Calculated properties

At the r²SCAN+rVV10 shifted to the HSE06 gap level, Y₂BaSe₄ (Pnma, No. 62) shows a refractive index at 589 nm for light polarized along a of 2.61, a RI at 589 nm (along b) of 2.67 and a refractive index for 589 nm light polarised parallel to the c-axis of 2.66.
According to r2SCAN, Rb2RuBr2F4 (P-1) has an E_above_hull of 29 meV atom⁻¹, a cohesive energy of 3.65 eV/atom and a calculated density of 3.97 g/cm^3.
According to r2SCAN, La2Pd4Ga3Sb (P-4m2) has an avg. Bader charge (La) of 1.62 e, an avg. Bader charge (Pd) of -0.90 e, an avg. Bader charge (Ga) of 0.16 e and an avg. Bader charge (Sb) of -0.12 e.
At the r²SCAN+U level, U₃NiCs₂O₁₂ (R3̄m, No. 166) shows a me* of 43.00 m_e.